Computed values

compound, space group, system, theory, remark, frequency of the lowest Γ-point optical mode (negative values denote imaginary frequencies) [cm-1]
Sn3Ge2C, #119, "+2% strain along the [001] axis, no transverse cell relaxation", hybrid DFT (HSE06), -, 54.33
ordered In0.5Al0.5N, #115, at 1.5 gigapascals, DFT-PBEsol, -, 201.7
YbCo2, #227, -, DFT-PBEsol, -, 118.9
CsCl-type RhIn, Pm-3m, -0.8% biaxial strain in the (110) plane, DFT-PBEsol, -, 174.2
ordered Ba0.5Sr0.5MoO4, #6, (100)-plane biaxial strain: -1.6%, hybrid DFT (HSE06), -, 45.17
NaCdP, #216, -, DFT-PBEsol, doubtful, 161.2
Nb2CoIr3, #166, -, SevenNet-0 (machine-learned potential), -, -55.48
ordered In0.5Ga0.5As0.25P0.5Sb0.25, #3, -, SevenNet-l3i5 (machine-learned potential), -, 64.89